Simulation summary

crystal, symmetry, system, theory, remark, result
the reaction WO(OH)* + H* → WO* + H2O* on Si-terminated tetragonal WSi2(112), -, -, harmonic transition-state theory on optB88-vdW//rev-vdW-DF2, "the same calculation in rev-vdW-DF2 missed its lab check on barriers; the saddle is only one stage's, and another may be higher; DFT didn't follow the whole path", "log10 of the forward rate constant in s⁻¹ at 200 °C, per site at unit coverages -7.2; log10 of the forward rate constant in s⁻¹ at 300 °C, per site at unit coverages -3.8; log10 of the forward rate constant in s⁻¹ at 400 °C, per site at unit coverages -1.4; log10 kb (s⁻¹ per site, unit coverages) at 300 °C 8.1"
gas-phase reaction SiCl2(NHMe2) → SiCl2 + HNMe2, -, -, ωB97M(2)//PBE0-D3(BJ), not checked against measurements, bond dissociation enthalpy (BDE) at 298 K 119.2 kJ mol⁻¹
tetragonal MoSi2, I4/mmm, "freestanding 1.36-nm-thick (110)-oriented thin film, 6 atomic layers thick, [1-10] transport direction, T = 300 K", PBEsol + non-self-consistent spin-orbit coupling on rescaled r²SCAN geometries, not checked against measurements, Sharvin conductance per unit width 5.88 G₀/nm; G_ballistic/A 0.336 ×10¹⁵ S/m²; Sharvin conductance per unit area relative to the bulk value 2.78; fraction of bulk conductivity at the same constant scattering time 1.75
"clean Si(001)-2×1, with its top layer of Sb", -, "reaction Ga (adatom) + Sb (top layer) → Ga (top layer) + Sb (adatom) (incorporation of an adatom), A_cell = 2.36 nm²", r²SCAN+rVV10, not checked against measurements, incorporation energy (negative if favourable) 0.02 eV
"a-SiOₓ, x = 1.5, with a single La interstitial", -, Fermi energy at midgap, HSE06 on r²SCAN geometries, not checked against measurements; the glass is a bond-switching model, minimum-energy charge state q 1 e
Hf–N hydrolysis step in wet etching of surface-oxidized hafnium nitride by aqueous acid (H3O⁺ on the Hf(OH)3-NH2 cluster), -, "microsolvated by 3 additional H2O, c(etchant) = 1 mol/L, bond hydrolysis", PBE0-D3(BJ)/SMD//B3LYP-D4, "this method missed its lab check; the metal has fewer neighbors than in many solids, so may react far more easily than its film; the metal may hold too few waters; ωB97M-V's barriers on metals are below measured ones", maximum Gibbs energy rise from the reactants or any minimum to a later transition state at 25 °C 47.0 kJ mol⁻¹; base-10 logarithm of the per-bond Eyring rate in s⁻¹ at 25 °C and an etchant concentration of 1 mol L⁻¹ 4.6
W(110) (clean surface), -, "reaction HfCp(NMe2)3 → C11H22HfN3* + H* (by C-H scission; HfCp(NMe2)3 = (cyclopentadienyl)tris(dimethylamido)hafnium) at a full inhibitor layer of aniline (bound by aniline → C6H6N* + ½ H2; 2.0 per nm²), supercell area 1.48 nm², p_gas = 10 Pa", transition-state theory on optB88-vdW//r²SCAN+rVV10, not checked against measurements; with estimated vibrations, "decadic logarithm of the reverse reaction rate constant, k in s⁻¹, at 250 °C 6.1; log10 of the reaction probability at 250 °C -5.9"
a-Al2O3 (7.2 OH/nm²), -, "reaction O-H* + SiPh(OMe)3 → O-SiPh(OMe)2* + MeOH (SiPh(OMe)3 = trimethoxy(phenyl)silane), in-plane cell area 2.22 nm²", rev-vdW-DF2//r²SCAN+rVV10, r2SCAN+rVV10 missed its lab check on barriers; a higher saddle may lie on the way; a lower path may exist; an unconfirmed saddle; one patch of a glass that a learned potential made; the saddle may be that of another motion; the slab has a lower form, Ea from the adsorbed state 0.40 eV; transition-state energy relative to the separated reactants -1.07 eV
α-Ga2O3, R-3c, "interstitial lithium atom, charge state +1, free-carrier scattering neglected, defect concentration 1 × 10²⁰ cm⁻³, directionally averaged", HSE06 (partly with r²SCAN force constants) + T-matrix and Boltzmann transport, the same calculation in r2SCAN missed its lab check on dopants that give free carriers; the defect's scattering is probably a little low, κ_lat at 300 K with boundary scattering (L = 20 nm) 5.36 W/(m K); κ_lat at 300 K with boundary scattering (L = 100 nm) 8.07 W/(m K); κ_lat at 300 K with boundary scattering (L = 1000 nm) 11.7 W/(m K)
the gas-phase reaction CuCl(CO) → CuCl + CO, -, -, PBE0-D3(BJ), this method missed its lab check, "bond dissociation enthalpy (BDE) at 298 K 175.8 kJ mol⁻¹; reaction entropy change at 298 K, 1 bar 145 J/(mol K)"
"Si0.5Ge0.5(100)-p(2×2) (clean, buckled dimers)", -, "one impact of a neutral 50 eV Ar atom, incident at 75° from the normal, on a line that passes 1.98 Å from Ge at the top and 1.95 Å from Si 0.9 Å below the top, slab at 0 K", r²SCAN molecular dynamics, "not checked against measurements; one trajectory, not a mean", number of broken bonds remaining in the slab 0.00
"HCl adsorbed on fluorinated MgO(111), with 13.1 bridging F per nm²", -, "coverage 1.09 per nm², intact", ωB97M-V//r²SCAN+rVV10, not checked against measurements, ΔE_ads (negative means binding) -0.12 eV
rutile O2Ti, P42/mnm, "titanium vacancy defect, charge 0, spin 1, about C1 symmetry, nucleus: O with 1 O at 1.21 Å, part of the defect and with the most spin", DD-PBE0 on HSE06 geometries, the state is in doubt, ¹⁷O A_iso -32.0 MHz; anisotropic part b of the ¹⁷O hyperfine interaction (A∥ = a_iso + 2b) 48.4 MHz; quadrupolar coupling constant χ of oxygen-17 -8.52 MHz; Voronoi spin population of the atom 1.028 electrons
"Si(111) capped by a monolayer of Cl, one on each topmost Si", -, "etch step (*Si)2SiCl2 + F2(g) → (*Si)SiCl2F + *SiF (F2 breaking the Si-Si back bond; once the site has reacted with 1 Cl2), 1.15 nm² slab cell", RPBE//r²SCAN+rVV10, r2SCAN+rVV10 missed its lab check on barriers; a lower path may exist; a structure isn't fully relaxed; an adsorbed atom starts beneath the surface; includes the strain of a crowded layer; other bonds change too, activation energy of the reverse reaction 7.50 eV
gas-phase dissociative ionization e⁻ + Ge(allyl)2 → Ge(allyl)⁺ + allyl + 2 e⁻, -, -, PBE0-D3(BJ)//ωB97X-D3(BJ), not checked against measurements, thermochemical threshold at 0 K 8.59 eV
a-In–Ga–Zn–O with cation ratio In:Ga:Zn = 1:1:2, -, "O atom (of a hydroxyl; neighbours Zn at 2.00 Å (which has 4 O), Zn at 2.04 Å (4 O), In at 2.39 Å (6 O); H at 0.967 Å; 0.97 Å from the defect) at an O vacancy holding two H (charge +2; as one H on metal and a hydroxyl; the missing O was bonded to 2 In and 2 Zn; nearest metals In at 2.0 Å, Zn at 2.5 Å, In at 2.8 Å, Zn at 3.1 Å and Zn at 3.5 Å)", HSE06 ΔSCF on r²SCAN geometries, "a learned potential made the glass; without the cell's charged background, about 0.2 eV higher per unit of positive charge", "EB(O 1s) − ⟨EB(O 1s, defect-free film)⟩ 2.05 eV"